formula & case & functional & remark & thermodynamic threshold (T = 0 K) [eV] \\
\hline
gas-phase negative ion formation via e⁻ + HfOBr2 → HfBr2 + O⁻ & - & CCSD(T)//ωB97X-D3(BJ) & not checked against measurements & 5.94 \\
gas-phase dissociative ionization e⁻ + LaCl3(SMe2) → LaCl2(SMe2) + Cl⁺ + 2 e⁻ & - & PBE0-D3(BJ)//ωB97X-D3(BJ) & not checked against measurements & 18.49 \\
the gas-phase dissociative electron attachment e⁻ + ZrF3(NH2) → ZrF2(NH2) + F⁻ & - & ωB97M-V//ωB97X-D3(BJ) & not checked against measurements & 3.34 \\
gas-phase ion-pair formation e⁻ + ZrCpBr3 → ZrBr3⁺ + Cp⁻ + e⁻ & - & r2SCAN-D4//ωB97X-D3(BJ) & not checked against measurements & 9.95 \\
gas-phase negative ion formation via e⁻ + CuClBr → CuCl + Br⁻ & - & r2SCAN-D4//ωB97X-D3(BJ) & not checked against measurements; the double hybrid and the other functionals disagree & -0.54 \\
gas-phase dissociative electron attachment e⁻ + CoMe(CO)4 → Co(CO)4 + CH3⁻ & - & r2SCAN-D4//ωB97X-D3(BJ) & not checked against measurements; the double hybrid and the other functionals disagree & 1.79 \\
electron-induced dipolar dissociation (DD) of an isolated VH molecule into V⁺ and H⁻ & - & PBE0-D3(BJ)//ωB97X-D3(BJ) & not checked against measurements & 8.62 \\
electron-induced loss of a singly charged chlorine cation from gas-phase PHCl2 leaving neutral PHCl and 2 free electrons & - & PBE0-D3(BJ)//ωB97X-D3(BJ) & not checked against measurements & 16.28 \\
gas-phase ion-pair formation e⁻ + GaH(OiPr) → GaH⁻ + OiPr⁺ (rearranged) + e⁻ & - & r2SCAN-D4//ωB97X-D3(BJ) & not checked against measurements & 7.87 \\
gas-phase dissociative electron attachment e⁻ + SiEt3Cl → SiEt2Cl + C2H5⁻ & - & B2GP-PLYP-D3(BJ)//ωB97X-D3(BJ) & not checked against measurements & 4.05 \\
the gas-phase dissociative ionization e⁻ + TiCl3Br → TiCl3 + Br⁺ + 2 e⁻ & - & B2GP-PLYP-D3(BJ)//ωB97X-D3(BJ) & not checked against measurements & 15.09 \\
electron-induced dipolar dissociation of gaseous OsS3 into S⁻ and OsS2⁺ & - & ωB97M-V//ωB97X-D3(BJ) & not checked against measurements & 11.26 \\
gas-phase dissociative ionization e⁻ + ScCl2(OiPr) → ScCl2⁺ + OiPr + 2 e⁻ & - & ωB97M-V//ωB97X-D3(BJ) & not checked against measurements & 12.24 \\
gas-phase dissociative electron attachment e⁻ + HfCl2(OiPr) → HfCl2⁻ + OiPr & - & r2SCAN-D4//ωB97X-D3(BJ) & not checked against measurements & 4.18 \\
dissociative electron capture by gaseous TaCl2 to give TaCl⁻ and atomic chlorine & - & PBE0-D3(BJ)//ωB97X-D3(BJ) & not checked against measurements; includes a large, rough spin-orbit shift; a ground state's spin is unsure & 4.05 \\
gas-phase dissociative ionization e⁻ + Ti(iPr)Cl3 → TiCl3⁺ + iPr + 2 e⁻ & - & ωB97M-V//ωB97X-D3(BJ) & not checked against measurements & 11.06 \\
gas-phase dissociative electron attachment e⁻ + Si(NMe2)2 → Si(NMe2)⁻ + NMe2 & - & ωB97M-V//ωB97X-D3(BJ) & not checked against measurements; a ground state's spin is unsure & 3.54 \\
gas-phase dissociative ionization e⁻ + CH3CHFCH3 → iPr⁺ + F + 2 e⁻ & parent molecule: 2-fluoropropane & B2GP-PLYP-D3(BJ)//ωB97X-D3(BJ) & this method's mean absolute error is over its lab check's limit & 12.14 \\
e + Rh(C2H4)2 → C2H4 + Rh(C2H4)+ + 2e (dissociative ionization, gas phase) & - & PBE0-D3(BJ)//ωB97X-D3(BJ) & not checked against measurements & 8.61 \\
electron-induced dipolar dissociation of gaseous SiFBr3 into F⁻ and SiBr3⁺ & - & PBE0-D3(BJ)//ωB97X-D3(BJ) & not checked against measurements & 10.58 \\
gas-phase dissociative electron attachment e⁻ + IrCp(C2H4)2 → IrCp(C2H4)⁻ + C2H4 & - & PBE0-D3(BJ)//ωB97X-D3(BJ) & not checked against measurements & 1.36 \\
ZnCl + rearranged OCH2CF3⁺ + 2e⁻ channel in the electron ionization of gas-phase ZnCl(OCH2CF3) & - & B2GP-PLYP-D3(BJ)//ωB97X-D3(BJ) & not checked against measurements & 11.55 \\
gas-phase ion-pair formation e⁻ + TaMeCl4 → TaCl4⁺ + CH3⁻ + e⁻ & - & PBE0-D3(BJ)//ωB97X-D3(BJ) & not checked against measurements & 9.52 \\
process e⁻ + AlH2(CF3) → AlH2⁻ + CF3 (DEA, gas phase) & - & B2GP-PLYP-D3(BJ)//ωB97X-D3(BJ) & not checked against measurements & 2.41 \\
dissociative electron capture by VS yielding V⁻ + S in the gas phase & - & r2SCAN-D4//ωB97X-D3(BJ) & not checked against measurements & 4.24 \\
the gas-phase dissociative ionization e⁻ + SiHClBr2 → SiHClBr⁺ + Br + 2 e⁻ & - & B2GP-PLYP-D3(BJ)//ωB97X-D3(BJ) & not checked against measurements & 11.55 \\
the gas-phase dissociative electron attachment e⁻ + SiClBr3 → SiBr3 + Cl⁻ & - & B2GP-PLYP-D3(BJ)//ωB97X-D3(BJ) & not checked against measurements & 0.91 \\
electron-induced loss of a singly charged fluorine cation from gas-phase SiF3(NCO) leaving neutral SiF2(NCO) and 2 free electrons & - & B2GP-PLYP-D3(BJ)//ωB97X-D3(BJ) & not checked against measurements & 24.31 \\
gas-phase negative ion formation via e⁻ + HNiPr2 → NiPr2 + H⁻ & parent molecule: diisopropylamine & ωB97M-V//ωB97X-D3(BJ) & not checked against measurements & 3.20 \\
the gas-phase dissociative ionization e⁻ + AuMe(CNMe) → Au(CNMe)⁺ + CH3 + 2 e⁻ & CNMe: methyl isocyanide & CCSD(T)//ωB97X-D3(BJ) & not checked against measurements & 9.82 \\
gas-phase EI fragmentation SF4 + e⁻ → [SF3]⁺ + F + 2e⁻ & - & r2SCAN-D4//ωB97X-D3(BJ) & not checked against measurements & 12.47 \\
gas-phase dissociative electron attachment e⁻ + GeF4(PMe3) → GeF4⁻ + PMe3 & - & PBE0-D3(BJ)//ωB97X-D3(BJ) & not checked against measurements & -0.55 \\